We ran rev-vdW-DF2 on Al(CH3)2Cl* → Al(CH3)2* + Cl* on Al3Ta(110), Al-terminated, 8.6 CH3O nm⁻² precoverage (1.4 nm² of surface per periodic cell) (remark: this method missed its lab check on clean surfaces' barriers; the layer has a lower arrangement that the search missed; the saddle has no imaginary mode on a rigid slab; the surface itself rearranges; the layer rearranges into a higher form than its reference, and a lower one may exist; it binds differently on the clean surface; the clean surface's value is doubtful) and found that its ΔEa,app (covered − clean), with gas-phase reference states is 2.50 eV.

When Al on Hf's site next to interstitial Cu in monoclinic HfO2 [P21/c] (charge +3, spin 1/2, about C1 symmetry, nucleus: O with 3 Hf at 2.14 to 2.20 Å, with the most spin) is calculated with HSE06, the p-orbital spin population in the atom's PAW sphere is 0.618 electrons.

When Cl_{O}–Zn_{Al} in alpha-aluminum(III) oxide (charge +1, spin 1/2, about C1 symmetry, nucleus: O with 4 Al at 1.88 to 2.05 Å, 2.39 Å from the atom with the most spin) is calculated with HSE06, the isotropic ¹⁷O HFCC is -28.8 MHz, the axial component of the ¹⁷O hyperfine tensor, (A∥ − A_iso)/2 is -31.2 MHz, the ¹⁷O quadrupole coupling constant is -1.34 MHz, the quadrupole asymmetry parameter is 0.86, the local spin population from Voronoi analysis is 0.180 electrons and the PAW-sphere s spin population of the atom is 0.005 electrons.

We ran optB88-vdW//rev-vdW-DF2 on the reaction Si3H8* → SiH3SiH2SiH2* + H* on Ru/Si-terminated CsCl-type RuSi(110) with 2.1 trimethylenemethane (tmm) per nm² preadsorbed (0.97 nm² cell, tmm: trimethylenemethane) (remark: the same calculation in rev-vdW-DF2 missed its lab check on clean surfaces' barriers; the surface itself rearranges; an adsorbate has partly split) and found that its ETS − E(separately adsorbed products) is 1.45 eV.

When the Si-O bond-breaking step in wet etching of low-k SiCOH (modeled by the Si(CH3)F2-OSiH3 cluster) by H3PO4 in water (3 additional explicit water molecules, 1 M etchant, associative mechanism) is calculated with ωB97M-V/C-PCM//B3LYP-D4 (remark: this method missed its lab check; in ωB97M-V/SMD it lies below a neighboring minimum, so is no barrier from that side), the free energy of the third transition state (Si-O bond breaking) with respect to the isolated reactants at 25 °C is 62.9 kJ mol⁻¹.

We ran optB88-vdW//rev-vdW-DF2 on the reaction CHCHCH* → C2H2* + CH* on Al/Cu-terminated η2-CuAl(001) (axes b < c < a) (remark: the same calculation in rev-vdW-DF2 missed its lab check; the surface itself rearranges) and found that its activation energy (Ea) relative to the adsorbed reactant state is 2.14 eV.

When the band of the rock of CH3 bonded to Si (the 3rd highest in wavenumber of 3 such; one mode per cell) at the reacting site after the step SiMe3(NMe2) → SiMe3* + NMe2* on GaN(10-10), clean surface (cell covering 1.0 square nanometres) is calculated with PBEsol (remark: not checked against measurements; the product may have lower forms), the IR intensity per cell with the field normal to the surface is 0.0 km/mol.

When the prereaction complex for gas-phase formation of W(NH2)4Cl and HCl from W(NH2)3Cl2 and NH3 by protonolysis (doublet state) is calculated with ωB97X-D3(BJ), the ΔS with respect to the free reactants at 298 K and 1 bar is -151.6 J/(mol K), the Hirshfeld fragment charge (first reactant) is -0.22 e and the fragment spin population of reactant 1 is 1.00.

When an O atom (bonded to 1 In, 1 Ga and 1 Zn; 3.73 Å from the defect) at an O vacancy holding one H (charge +1; as H on metal; the missing O was bonded to 1 Ga and 3 Zn; nearest metals Zn at 2.0 Å, Zn at 2.2 Å, Ga at 2.3 Å, Zn at 2.7 Å and Zn at 3.3 Å) in In-Ga-Zn oxide (amorphous, 2:1:2 metal atomic ratio) is calculated with r2SCAN (remark: such values missed their lab check; a learned potential made the glass), the electric quadrupole coupling constant C_Q of the O-17 nucleus is 5.49 MHz and the η (EFG) is 0.50.

We ran DD-PBE0 on HSE06 geometries on N_{Ge}–O_{i} in diamond-cubic germanium (at the measured lattice, charge 0, spin 1/2, about C1 symmetry, nucleus: Ge with 4 Ge at 2.45 Å, 4.01 Å from the atom with the most spin) and found that its local spin population from Voronoi analysis is 0.035 electrons.

We ran r²SCAN + one-dimensional multiphonon theory with HSE06 coupling on C_{Si}–V_{O} in quartz (silicon(IV) oxide) [P3_221] (spin state with total moment 1 μB for defect charge +1 and 0 μB for defect charge 0, metastable form of the defect at charge 0) (remark: one charge is never the lowest (negative U); one vibration describes it poorly; from an extrapolated curve; other routes probably dominate; such values missed their lab check badly, and real capture can be far faster) and found that its direct multiphonon-emission cross section for valence-band hole capture at 300 K, q = 0 is 6.3e-16 cm².

We ran binary-encounter-Bethe (BEB) theory on G0W0 levels//ωB97X-D3(BJ) on gaseous NbO(OMe)3 (name: trimethoxooxoniobium) (remark: not checked against measurements) and found that its total electron-impact ionization cross section Q_ion(100 eV) is 20.4 Å², its total electron-impact ionization cross section Q_ion(200 eV) is 17.0 Å², its total electron-impact ionization cross section Q_ion(500 eV) is 10.3 Å² and its total electron-impact ionization cross section Q_ion(1000 eV) is 6.33 Å².